Simulation summary

Calculations on Ni2CuSn (Pmmn) with revTPSS yield a density of states within about 0.2 eV of the Fermi level of 0.516 states/eV per atom.